First-principles data

TiTaAlC in P6_3mc, no. 186
functional: r2SCAN meta-GGA
remark: doubtful: it includes the strain energy of another functional's geometry
energy measured from that of the P-3m1 ordering with an unlike-pair fraction of 0%: -33.52 meV atom⁻¹